First-principles data

| crystal | case | theory | remark | quadrupole coupling C_Q of ¹⁷O [MHz] |
|---|---|---|---|---|
| amorphous InGaZnO$_4$ cooled from the melt at 270 K/ps | O atom (bonded to 1 Ga and 2 Zn; 3.33 Å from the defect) at an O vacancy holding one H (charge +1; as H on metal; the missing O was bonded to 1 In, 1 Ga and 2 Zn; nearest metals Ga at 1.9 Å, In at 2.2 Å, Zn at 2.3 Å, Zn at 2.5 Å and Zn at 3.6 Å) | LAK on r2SCAN geometries | such values missed their lab check; a learned potential made the glass; includes a lasting rearrangement of the glass | 4.75 |